Compound & Symmetry & System & Theory & Result \\
\hline
scheelite ScVO$_4$ & - & O$_\text{i}$ center & DFT-HSE06 & (1+/2+) defect level above the top of the valence band 1.01 eV; (1+/2+) defect level below the bottom of the conduction band 2.96 eV; (0/1+) defect level above the top of the valence band 1.23 eV; (0/1+) defect level below the bottom of the conduction band 2.75 eV; (2-/0) defect level above the top of the valence band 2.79 eV; (2-/0) defect level below the bottom of the conduction band 1.19 eV \\
Li2In2SiSe6 & Cc & Al on Si's site & r2SCAN+rVV10 with HSE06 band edges & unpaired electron count at charge +1 0.00; unpaired electron count at charge 0 1; unpaired electron count at charge -1 0.00 \\
Zn$_4$SeS$_3$ & P-43m, cubic & - & DFT-r2SCAN & E$_{hull}$ 8 meV atom⁻¹; crystal binding energy relative to isolated atoms 3.10 eV/atom; theoretical density 4.46 g/cc \\
Ba$_4$CaS$_5$ & R-3m, rhombohedral & (10-14) facet, S termination above Ba, S and Ba, from the bulk band edges & DFT-HSE06 & electron affinity χ 2.72 eV \\